First-principles data

Mn substituting for Mg in orthorhombic MgGeN2 (Pna21) (1 in 8) was studied in r²SCAN, where its total magnetization of the cell equals 5 μB and its largest local magnetic moment (spin contribution) equals 4.130 μB.
A neutral yttrium-site vacancy in Y2SSeH2 (#164) (24-atom host supercell) was studied in LDA (remark: doubtful: the moment doesn't fit the electron count, so bands are partly filled on this k-mesh), where its total magnetization of the cell equals 1.886 μB and its largest local magnetic moment (spin contribution) equals 0.112 μB.
Neutral antisite phosphorus on the indium sublattice (site 2 of 6) in In6N4PAs (#156) (36-atom host supercell) was studied in MS1 (remark: doubtful), where its total magnetization of the cell equals 0.303 μB and its largest local magnetic moment (spin contribution) equals 0.047 μB.
A neutral V-on-Cr antisite in V2CrGaO6 (R3) (40-atom cell) was studied in r2SCAN+rVV10, where its total magnetization of the cell equals 5 μB and its largest local magnetic moment (spin contribution) equals 2.433 μB.